DFT results

| Crystal | Space group | Method | Remark | Result |
|---|---|---|---|---|
| AuZn2AlTe4 | I-42m, tetragonal | rVV10 | - | computed energy band gap 0.40 eV |
| KNaHgTe2 | I-4m2, tetragonal | PET-OMat-S (machine-learned potential) | without LO-TO splitting | highest optical phonon frequency at Γ 189 cm^-1 |
| Ca3FeNb2O9 | P-3m1, trigonal | vdW-DF | - | computed energy band gap 0.00 eV |
| YRhF6 | R-3, rhombohedral | r2SCAN | - | wavenumber of the lowest-lying optical phonon at the Brillouin zone centre (negative if imaginary) 118.2 cm^-1; mean electronic dielectric constant ε_∞ 2.563; static refractive index n(0) averaged over directions 1.601 |